Calculated properties

Calculations on 4H-Cu (P63/mmc) with RPA@r2SCAN yield a ΔE vs. FCC of -13.93 meV/atom. Calculations on the cadmium scandium selenide CdScSe₂ (P4/mmm) with HISS yield a N(E) within ~0.2 eV of EF of 0.357 states/eV per atom and an average vF of 7.161 10⁵ m/s.